First-principles data

Formula & System & Functional & Remark & Result \\
\hline
clean Mo(110) surface & band of the antisymmetric Mo-O stretch of O bonded to C and three Mo (one mode per cell) at the reacting site before the step OMe* → O* + CH3* (earlier: OMe is adsorbed alone), 1.1 nm² cell & GGA-PBEsol & - & bond length averaged over the stretching bonds 2.204 Å \\
InGaZnO4 (amorphous, surface OH: 6.9 nm⁻²) & band of the C-C stretch of CH3 bonded to C (mixed with the twist of SiH2 bonded to N and O; Si-N stretch of NH bonded to C and Si; the 3rd highest in wavenumber of 4 such; one mode per cell) at the reacting site before the step O-SiH2(NHtBu)* + H2O → O-SiH2(OH)* + tBuNH2 (earlier: SiH2(NHtBu)2 binds at O-H and loses NHtBu as tBuNH2), 1.2 nm² cell & rev-vdW-DF2 & one small patch, and a learned potential made the glass & bond length averaged over the stretching bonds 1.536 Å \\
low-cristobalite SiO2(101) (single-silanol coverage: 4.9 nm⁻²) & band of the O-H stretch of weakly hydrogen-bonded OH bonded to Si (2 modes per cell) at the reacting site after the step Al-O-H* + HfCl4 → Al-O-HfCl3* + HCl (earlier: AlMe3 monomer binds at O-H and loses Me as CH4, then H2O replaces the grafted group's Me with OH, releasing CH4 (twice)), 1.6 nm² cell & r2SCAN+rVV10 & the product may have lower forms & bond length averaged over the stretching bonds 0.964 Å; Cartesian force constant of the bonded pair projected onto the bond axis 48.5 eV/Å²; hydrogen-bond length from H to Cl or O 2.50 Å \\
otherwise H-terminated Si(110) & band of the symmetric Ge-B stretch of BH2 bonded to two Ge (one mode per cell) at the reacting site after the step B2H6(g) → BH3* + BH3(g) (at two bonded surface atoms (bare Ge and bare Ge)), 1.3 nm² cell & rev-vdW-DF2 & the product may have lower forms & bond length averaged over the stretching bonds 2.240 Å \\
diamond(111) with each topmost C atom bonded to one H atom & band of the antisymmetric Si-C stretch of CH3 bonded to Si (2 modes per cell) at the reacting site after the step C-H* + SiMe3(NMe2) → C-SiMe3* + HNMe2, 0.9 nm² cell & r2SCAN+rVV10 & the product may have lower forms & bond length averaged over the stretching bonds 1.897 Å; Cartesian force constant of the bonded pair projected onto the bond axis 12.7 eV/Å² \\
(0001) face of beta-Si3N4 carrying 6.0 NH2 sites and 6.0 NH sites per nm² & band of the N-H stretch of weakly hydrogen-bonded NH bonded to two Si (one mode per cell) at the reacting site before the step N-H* + N-HfCl3* → (N)2HfCl2* + HCl (earlier: HfCl4 binds at N-H and loses Cl as HCl), 1.5 nm² cell & GGA-PBEsol & - & bond length averaged over the stretching bonds 1.026 Å \\
bare Ru(0001) & band of the C-C stretch of CH3 bonded to C (one mode per cell) at the reacting site before the step Et* + H* → C2H6 (earlier: C2H6 dissociates at a bond to H), 1.0 nm² cell & GGA-PBEsol & - & bond length averaged over the stretching bonds 1.533 Å \\
clean Ir(111) surface & band of the Ir-C stretch of CH3 bonded to Al and Ir (one mode per cell) at the reacting site before the step Cl* + AlMe2* → AlMe2Cl (earlier: AlMe2Cl monomer dissociates at its bond to Cl), 1.0 nm² cell & GGA-PBEsol & - & bond length averaged over the stretching bonds 2.156 Å \\